Formula; Space group; System; Functional; Remark; Result
Sc₂Cu₂Sn; Cmmm; (110) slab, 11.8 Å thin film; DFT-r2SCAN; -; density of electronic states g(E) within roughly 0.2 eV on either side of the Fermi level 0.705 states/eV per atom
YTaN2; Pnma; (010) surface, 6.4 Å film; DFT-HSE06; -; calculated band gap Eg 0.00 eV
HfAsP; P4/nmm; (100) slab, 7.2 Å thin film; r2SCAN+SOC; doubtful: it includes the strain energy of another functional's geometry; surface energy per unit area 1.48 J/m^2
CaPb₂Br₆; C2/m; 2D slab, 2-layer; DFT (LDA); -; electron band mass 0.46 m0
Ta2W2S3Se5; P3m1; neutral Se vacancy (site 1 of 5), 48-atom cell; r2SCAN+rVV10; -; "average outward movement of the atoms coordinating the defect site -0.054 Å; maximum displacement of a host atom from its unrelaxed position 0.061 Å"
Mg5Pd; P4/mmm; -; DFT (LDA); -; density of electronic states g(E) within roughly 0.4 eV on either side of the Fermi level 0.382 states/eV per atom
CaRhP; I4₁md; (110) slab, 10.2 Å thin film; DFT-HSE06; -; density of electronic states g(E) within roughly 0.2 eV on either side of the Fermi level 0.235 states/eV per atom
Ca₂LaIr; Pnma; (100) slab, 11.3 Å thin film; DFT-HSE06; -; calculated band gap Eg 0.00 eV
vanadium aluminium carbide MAX phase; -; Al-site Ge (Ge_Al), on 1 of 8 sublattice sites; DFT-r2SCAN; -; density of electronic states g(E) within roughly 0.4 eV on either side of the Fermi level 0.537 states/eV per atom
Ca₂Cu₃AlGe₄; P4̄m2; neutral N interstitial (Nᵢ), 30 atoms/cell; DFT-HSE06; -; density of electronic states g(E) within roughly 0.4 eV on either side of the Fermi level 0.216 states/eV per atom
Hf₂Zr₃Se₇Te₃; Cm; 2D slab, 1L; HSE06+D3(BJ); -; calculated smallest valence-to-conduction band gap at the same k-point 0.479 eV
ScHf₂Si₂; P4/mbm; (100) slab, 7.0 Å thin film; HSE03+SOC; -; density of electronic states g(E) within roughly 0.2 eV on either side of the Fermi level 0.729 states/eV per atom
As₂S₂Se; P2₁/c; 2D slab, 1L; r2SCAN+D3(BJ); -; mh* (harmonic average over directions) 1.241 m0
Cd₂SnGeAs₄; I4̄; (100) slab, 9.0 Å thin film; DFT-PBEsol; -; CBM depth below vacuum 4.33 eV
TiAuAl; I4mm; Al-site Pb (Pb_Al), on 1 of 9 sublattice sites; DFT-PBEsol; -; energy of substitution 1.74 eV
Sr₂HFCl₂; P4̄m2; Cl-site I (I_Cl), on 1 of 16 sublattice sites; DFT (LDA); doubtful: it includes the strain energy of another functional's geometry; energy of substitution 1.51 eV
SrTaIr₂Al; I4̄m2; neutral Al-on-Ir antisite (Al_Ir), 25-site supercell, all Δμ = 0 relative to the elemental phases; DFT-PBEsol; -; formation enthalpy 1.52 eV
Ga7AlP8; Pm; neutral Ga vacancy (site 1 of 5), 32-atom cell, from the pure elements; PBEsol+D3(BJ); doubtful: it includes the strain energy of another functional's geometry; formation enthalpy 4.78 eV
LaNi₂GeN; Cmcm; (100) slab, 3.7 Å thin film; DFT-r2SCAN; -; work function Φ 3.22 eV
Y₃ScAl₄; P4/mmm; -; HSEsol; -; calculated band gap Eg 0.00 eV
K₃LaF₆; C2/m; (010) slab, 6.7 Å thin film; DFT-PBEsol; -; calculated band gap Eg 5.54 eV
Cd₄Zn₄SSe₇; Pm; Cd-site Hg (Hg_Cd) (site 4 of 4), on 1 of 8 sublattice sites; evGW0@r2SCAN; -; "calculated largest energy gap near the Fermi level 1.674 eV; calculated energy of the lowest unoccupied state relative to the highest occupied state 1.674 eV"
TbCu4In; F-43m; Ag substituting for Cu, 1 in 16; DFT-r2SCAN; doubtful: it includes the strain energy of another functional's geometry; energy of substitution 0.26 eV
Ru₅Rh; C2/m; neutral missing Rh atom (v_Rh), 36 atoms/cell; DFT-HSE06; -; density of electronic states g(E) within roughly 0.4 eV on either side of the Fermi level 0.718 states/eV per atom